Computed values

Compound, Space group, Method, Atomic volume [Å³ per atom]
Ge2Sb4Se3Te5, R3m, rev-vdW-DF2, 29